Computed values

Formula	Space group	Case	Method	Remark	Result
spinel Na2O4W	-	element: Na, temperature: 600, vacancies: 2	PET-MAD corrected by r2SCAN, by classical dynamics	an upper limit	log₁₀ D_tr of Na (or upper bound) at 600 K for a vacancy fraction of 2% on its sublattice (classical MD, DFT-corrected potential) -7.34 cm²/s; log₁₀ σ_Na (ionic, 600 K, 2% of Na sites vacant, value or upper limit) -2.47 log₁₀ of S/cm
orthorhombic BCsNa2O3	Pmmn	-	PET-MAD corrected by r2SCAN, by classical dynamics	an upper limit	log₁₀ D_tr of Na (or upper bound) at 600 K for a vacancy fraction of 2% on its sublattice (classical MD, DFT-corrected potential) -7.43 cm²/s; log₁₀ σ_Na (ionic, 600 K, 2% of Na sites vacant, value or upper limit) -2.67 log₁₀ of S/cm
monoclinic BaNa4O3	C2/m	element: Na, temperature: 600, vacancies: 2	PET-MAD corrected by r2SCAN, by classical dynamics	-	log₁₀ D_tr of Na (or upper bound) at 600 K for a vacancy fraction of 2% on its sublattice (classical MD, DFT-corrected potential) -6.53 cm²/s; log₁₀ σ_Na (ionic, 600 K, 2% of Na sites vacant, value or upper limit) -1.09 log₁₀ of S/cm
rhombohedral FeH6KNa3	R-3m	-	PET-MAD corrected by r2SCAN, by classical dynamics	an upper limit	log₁₀ D_tr of Na (or upper bound) at 600 K for a vacancy fraction of 2% on its sublattice (classical MD, DFT-corrected potential) -7.14 cm²/s; log₁₀ σ_Na (ionic, 600 K, 2% of Na sites vacant, value or upper limit) -2.36 log₁₀ of S/cm
monoclinic Cl4ErNa	P2/c	element: Na, temperature: 600, vacancies: 2	PET-OMat corrected by r2SCAN+rVV10, by classical dynamics	an upper limit	log₁₀ D_tr of Na (or upper bound) at 600 K for a vacancy fraction of 2% on its sublattice (classical MD, DFT-corrected potential) -7.36 cm²/s; log₁₀ σ_Na (ionic, 600 K, 2% of Na sites vacant, value or upper limit) -2.72 log₁₀ of S/cm
Na3TbCl6	P21/c	element: Na, temperature: 600, vacancies: 2	PET-OMat corrected by r2SCAN+rVV10, by classical dynamics	-	log₁₀ D_tr of Na (or upper bound) at 600 K for a vacancy fraction of 2% on its sublattice (classical MD, DFT-corrected potential) -6.75 cm²/s; log₁₀ σ_Na (ionic, 600 K, 2% of Na sites vacant, value or upper limit) -1.97 log₁₀ of S/cm
Na3ErCl6	P-3c1	element: Na, temperature: 600, vacancies: 2	PET-OMat corrected by r2SCAN, by classical dynamics	-	log₁₀ D_tr of Na (or upper bound) at 600 K for a vacancy fraction of 2% on its sublattice (classical MD, DFT-corrected potential) -5.44 cm²/s; log₁₀ Na-ion conductivity (or upper bound) at 600 K with 2% Na vacancies from MD with a DFT-corrected potential -0.51 S/cm; activation energy for Na diffusion with 2% Na vacancies from MD with a DFT-corrected potential 0.49 eV
trigonal Cl5INa3Tb	P3c1	element: Na, temperature: 600, vacancies: 2	PET-OMat corrected by r2SCAN+rVV10, by classical dynamics	-	log₁₀ D_tr of Na (or upper bound) at 600 K for a vacancy fraction of 2% on its sublattice (classical MD, DFT-corrected potential) -5.21 cm²/s; log₁₀ σ_Na (ionic, 600 K, 2% of Na sites vacant, value or upper limit) -0.56 log₁₀ of S/cm; activation energy for Na diffusion with 2% Na vacancies from MD with a DFT-corrected potential 0.30 eV
orthorhombic Li2Na6O18Ti7	C2221	element: Na, temperature: 600, vacancies: 2	PET-MAD corrected by r2SCAN, by classical dynamics	-	log₁₀ D_tr of Na (or upper bound) at 600 K for a vacancy fraction of 2% on its sublattice (classical MD, DFT-corrected potential) -5.77 cm²/s; log₁₀ σ_Na (ionic, 600 K, 2% of Na sites vacant, value or upper limit) -0.64 log₁₀ of S/cm; activation energy for Na diffusion with 2% Na vacancies from MD with a DFT-corrected potential 0.30 eV
trigonal Cl6NaSrTb	P3	element: Na, temperature: 600, vacancies: 2	PET-OMat corrected by r2SCAN, by classical dynamics	an upper limit	log₁₀ D_tr of Na (or upper bound) at 600 K for a vacancy fraction of 2% on its sublattice (classical MD, DFT-corrected potential) -5.23 cm²/s; log₁₀ Na-ion conductivity (or upper bound) at 600 K with 2% Na vacancies from MD with a DFT-corrected potential -0.42 S/cm
orthorhombic AlF6MgNa	Imma	element: Na, temperature: 600, vacancies: 2	PET-MAD corrected by r2SCAN, by classical dynamics	-	log₁₀ D_tr of Na (or upper bound) at 600 K for a vacancy fraction of 2% on its sublattice (classical MD, DFT-corrected potential) -5.86 cm²/s; log₁₀ σ_Na (ionic, 600 K, 2% of Na sites vacant, value or upper limit) -1.06 log₁₀ of S/cm; activation energy for Na diffusion with 2% Na vacancies from MD with a DFT-corrected potential 0.40 eV
Na7Dy3Cl16	P-1	element: Na, temperature: 600, vacancies: 2	PET-OMat corrected by r2SCAN, by classical dynamics	-	log₁₀ D_tr of Na (or upper bound) at 600 K for a vacancy fraction of 2% on its sublattice (classical MD, DFT-corrected potential) -5.27 cm²/s; log₁₀ Na-ion conductivity (or upper bound) at 600 K with 2% Na vacancies from MD with a DFT-corrected potential -0.47 S/cm; activation energy for Na diffusion with 2% Na vacancies from MD with a DFT-corrected potential 0.45 eV